{"compound": "(2×2)-O/Ru(0001) (0.25 ML, hcp hollow)", "system": "surface Ru atom (bonded to 9 Ru, and to Xe of the adsorbate; 1.2 Å below the adsorbate-free surface's top heavy atom) beside reacted XeF2 (split into Xe (on Ru) and 2 × F (on Ru)), coverage 0.99 per nm²", "method": "r²SCAN ΔSCF on r²SCAN+rVV10 geometries", "remark": "its lab check passed, but had no case like this; other products may be lower", "EB(Ru 3d5/2) (EF = 0, calibrated to one experimental line) [eV]": 279.56, "Ru 3d5/2 chemical shift referenced to the substrate's own Ru 3d5/2 line [eV]": -0.44, "initial-state contribution to the Ru 3d5/2 core-level shift relative to the substrate peak [eV]": -0.40, "final-state contribution to the Ru 3d5/2 core-level shift relative to the substrate peak [eV]": -0.04}
{"compound": "the gas-phase reaction Ba(dmap)2 + H2O → Ba(OH)(dmap) + Hdmap", "system": "dmap: 1-dimethylamino-2-propoxo", "method": "ωB97M-V//PBE0-D3(BJ)", "remark": "not checked against measurements", "ΔH_rxn at 298 K [kJ/mol]": 41.1, "reaction Gibbs energy, ΔrG, at T = 298 K and p = 1 bar [kJ/mol]": 22, "reaction Gibbs energy, ΔrG, at T = 500 K and p = 1 bar [kJ/mol]": 8, "reaction Gibbs energy, ΔrG, at T = 700 K and p = 1 bar [kJ/mol]": -7}
{"compound": "the aqueous conversion of [TaO(H3SiO4)(OH)3(H2O)]⁻ (distorted octahedral, singlet, ligand bound by 1 O, protonated at O ×3) to [TaO(H3SiO4)(OH)3]⁻ (square pyramidal, singlet, ligand bound by 1 O, protonated at O ×3)", "system": "balanced by liquid water; ligand, in any protonation state: silicate", "method": "PBE0-D3(BJ)/SMD//B3LYP-D4 with no outer waters", "remark": "not checked against measurements", "standard Gibbs energy difference (products − reactants) at 25 °C [kJ/mol]": -0.9}
{"compound": "CHNC* → CH* + CN* over the Si-terminated (011) facet of IrSi (b < a < c)", "method": "harmonic transition-state theory on optB88-vdW//rev-vdW-DF2", "remark": "the same calculation in rev-vdW-DF2 missed its lab check on barriers", "decadic logarithm of the forward rate coefficient in s⁻¹ at 200 °C": 1.9, "decadic logarithm of the forward rate coefficient in s⁻¹ at 300 °C": 3.8, "decadic logarithm of the forward rate coefficient in s⁻¹ at 400 °C": 5.2, "300 °C reverse rate constant per site at unit coverages, log10(k/s⁻¹)": 6.9}